Computed values

formula & space group & case & functional & result \\
\hline
MgSnPb$_3$Te$_5$ & #160 & uniaxial strain ∥ [11$\bar{2}$0]: -2% & r2SCAN & ⟨ε$_⊥$⟩ 0.740 % \\
VNa$_3$Te$_4$ & #160 & pressure: 1.5 GPa & PBEsol & volumetric strain -6.072 % \\
ZrTiB2 & P21/c & - & r2SCAN & volume 12.2 Å³ per atom \\
Ga$_4$RhLaSi$_2$ & #123 & - & PET-MAD-S 1.6 (machine-learned potential) & G$_{Hill}$ 45.97 GPa; Young's modulus (Voigt–Reuss–Hill average) 118.8 GPa; C$_{11}$ 154.4 GPa; C$_{12}$ 62.00 GPa; C$_{13}$ 69.25 GPa; C$_{33}$ 146.9 GPa \\
Co3RuAg6Cu6 & Pm & -0.5% uniaxial strain along [100] & PBEsol & volume 13.4 Å³ per atom \\
Pb3Zn2Se2Te3 & Immm & - & PBEsol & formation energy per atom -0.30 eV atom⁻¹ \\
HgPbTe$_2$ & #38 & - & HSE06 & average DOS within approximately ±0.2 eV of the Fermi level 0.398 states/eV per atom \\
C$_8$H$_6$N$_2$O$_2$S$_4$ & #2 & - & RS-DDH & calculated bandgap 2.42 eV \\
YAl2Hf3C5N & P1 & - & PET-OMAD-S (machine-learned potential) & formation energy per atom -0.48 eV atom⁻¹ \\
FeCo2Ga & Fm-3m & - & PBEsol+DMFT & largest persistent d-electron local moment in the paramagnet 2.577 Bohr magnetons; highest instantaneous on-site magnetic moment of the d electrons 2.784 Bohr magnetons \\
Pb3SnSe3Te & Amm2 & -1% biaxial strain in the (001) plane & r2SCAN & longest Sn–X distance (X = first-shell neighbor) 3.144 Å; strain component in the direction normal to (001) 0.719 % \\
Al$_{10}$WNb & #149 & - & HSE06 & compression modulus 126 GPa \\